Calculated properties

Al(C2H5)2Cl adsorbed on Al/Ru-terminated RuAl(110)
functional: detailed balance with unit sticking on r²SCAN+rVV10//rev-vdW-DF2
remark: the same calculation in rev-vdW-DF2 missed its lab check on binding energies; some starts fell apart, so it may be short-lived; the slab's lower magnetic state isn't used
log10 of the desorption rate constant in s⁻¹ (200 °C): -9.8
log10 of the desorption rate constant in s⁻¹ (300 °C): -4.8
log10 of the desorption rate constant in s⁻¹ (400 °C): -1.3

β-silicon nitride (P6$_3$/m), substitutional Mg impurity at the Si site complexed with a substitutional Al impurity at the Si site (Mg$_{Si}$–Al$_{Si}$), charge 0, spin 1/2, about C1 symmetry, nucleus: Si with 4 N at 1.72 to 1.74 Å, 1.73 Å from the atom with the most spin, mean of 2 alike
functional: PBEsol on HSE06 geometries
net spin on the atom (in its Voronoi cell): 0.001 electrons

ZrAl3 thermal ALD with an ABC sequence of ZrCl4, AlCl3 and H2 on Al-terminated D0₂₃-ZrAl3(110), doses: 10 Pa for 2 s then 100 Pa for 10 s then 100 Pa for 10 s, with 5 s purges
functional: a mean-field microkinetic model on optB88-vdW//rev-vdW-DF2 (worse than guessing on published processes)
remark: this model missed its lab check; etching; that may be false, as this functional puts deposition too far uphill; the amount may depend on the film's assumed reach
net Al growth per cycle (400 °C): -11 atoms/nm²
net Zr growth per cycle (400 °C): -3.8 atoms/nm²

reaction SiH$_3$CH$_3$* → CH$_3$* + SiH$_3$* on Co/Si-terminated CoSi(100) precovered with 2.6 acac per nm², 1.56 nm² cell, acac: acetylacetonate
functional: rev-vdW-DF2
remark: this method missed its lab check on clean surfaces' barriers; no saddle, and the path may rise further
energy of the proposed path's top above the adsorbed reactant: 1.16 eV
energy of the proposed path's top above the separately adsorbed products: 0.54 eV
energy of the proposed path's top relative to the gas-phase reactant: 0.81 eV

uncovered (110) surface of SnO$_2$ with the rutile structure, ordered monolayer of the phosphonic acid C11H25O4P (R-PO(OH)2 → RPO3H* + H*, R = 11-hydroxyundecyl, H* on a surface anion), areal density 2.33 nm⁻², 1-molecule supercell
functional: r²SCAN+rVV10 on rev-vdW-DF2 geometries
remark: not checked against measurements; sensitive to the slab's thickness; protons moved, so the layer isn't quite the equation's product
reaction energy per molecule (from the uncoated surface and the gas, negative if favourable): -5.15 eV

oxidative attack of aqueous H$_2$O$_2$, accompanied by the F⁻ ion, on the Si–Ge bond of the SiGe model cluster SiH(OH)$_2$-GeH$_3$, 3 extra waters included explicitly, relative to the preassociated etchant at 1 M, multistep oxidation path
functional: LC-ωPBE-D3(BJ)/SMD//B3LYP-D4
remark: this method missed its lab check; ωB97M-V's barriers for Ge and SiGe are far above those from measured etch rates
Gibbs energy barrier at 25 °C (largest rise from the reactants or any minimum reached first): 85.7 kJ/mol
log10 of the Eyring rate per bond in s⁻¹ (25 °C, 1 mol/L of preassociated etchant): -2.2

Cs single atom on defective free-standing 1H-WSe$_2$ monolayer with a four-atom vacancy (1 W + 3 neighbouring Se) cut from the upper side, as adsorbed, bottom-side approach
functional: r²SCAN+rVV10
remark: this method missed its lab check
height above the sheet's mid-plane: -3.71 Å

amorphous In-Zn oxide (In:Zn = 1:2), O atom (bonded to 2 In and 2 Zn; 2.72 Å from the defect) at two interstitial H from a split H2 (charge 0; as one H on metal and a hydroxyl; the metals nearest to either H are Zn at 1.6 Å, Zn at 2.4 Å, Zn at 2.4 Å, Zn at 2.5 Å and In at 2.6 Å)
functional: HSE06 on r²SCAN geometries
remark: such values missed their lab check; a learned potential made the glass
quadrupole coupling C_Q of ¹⁷O: 2.69 MHz